Computed values

When substitutional Ag on Ti sites at the (113) twin boundary of C54-TiSi2 (in place of one titanium atom 3.5 Å off the boundary plane, one impurity atom per 0.72 nm², indexed with a < b < c) is calculated with DFT (r2SCAN) (remark: not checked against measurements), the impurity segregation energy with respect to a substitutional lattice site in bulk TiSi2 (negative if bound) is -0.22 eV.